Computed values

Within a learned potential, harmonic, on a structure that the potential relaxed and DFT didn't, rhombohedral Ni3 Sb3 Sr1 in R3̄c (element: Sr) is found to have a lowest Γ-point optical phonon frequency from a machine-learned potential (negative if imaginary) of 51 cm-1, a highest Γ-point phonon frequency without LO-TO splitting (machine-learning potential) of 258 cm-1, a lowest phonon frequency at cell-doubling wavevectors from a machine-learning potential (negative if imaginary) of 26 cm-1, a wavenumber of the largest imaginary mode from a machine-learned force field (written as negative, 0 if absent) of 0 cm-1, a MLIP maximum phonon frequency of 261 cm-1 and a first moment of the normalised phonon DOS from a machine-learned potential of 136 cm-1. orthorhombic Ca2 Li1 N2 Ni1 in Pmmm was studied in a learned potential, harmonic, on a structure that the potential relaxed and DFT didn't, where its lowest Γ-point optical phonon frequency from a machine-learned potential (negative if imaginary) equals 56 cm-1, its highest Γ-point phonon frequency without LO-TO splitting (machine-learning potential) equals 932 cm-1, its lowest phonon frequency at cell-doubling wavevectors from a machine-learning potential (negative if imaginary) equals 26 cm-1, its wavenumber of the largest imaginary mode from a machine-learned force field (written as negative, 0 if absent) equals 0 cm-1, its MLIP maximum phonon frequency equals 932 cm-1 and its first moment of the normalised phonon DOS from a machine-learned potential equals 330 cm-1. Within a learned potential, harmonic, on a structure that the potential relaxed and DFT didn't, orthorhombic B2 Hf1 Os1 Re1 Ta2 in Amm2 is found to have a lowest Γ-point optical phonon frequency from a machine-learned potential (negative if imaginary) of 108 cm-1, a highest Γ-point phonon frequency without LO-TO splitting (machine-learning potential) of 649 cm-1, a lowest phonon frequency at cell-doubling wavevectors from a machine-learning potential (negative if imaginary) of 58 cm-1, a wavenumber of the largest imaginary mode from a machine-learned force field (written as negative, 0 if absent) of 0 cm-1, a MLIP maximum phonon frequency of 684 cm-1 and a first moment of the normalised phonon DOS from a machine-learned potential of 280 cm-1. Within a learned potential, harmonic, on a structure that the potential relaxed and DFT didn't, trigonal Al3 Zr5 in P3̄m1 is found to have a lowest Γ-point optical phonon frequency from a machine-learned potential (negative if imaginary) of 71 cm-1, a highest Γ-point phonon frequency without LO-TO splitting (machine-learning potential) of 309 cm-1, a lowest phonon frequency at cell-doubling wavevectors from a machine-learning potential (negative if imaginary) of 52 cm-1, a wavenumber of the largest imaginary mode from a machine-learned force field (written as negative, 0 if absent) of 0 cm-1, a MLIP maximum phonon frequency of 311 cm-1 and a first moment of the normalised phonon DOS from a machine-learned potential of 189 cm-1.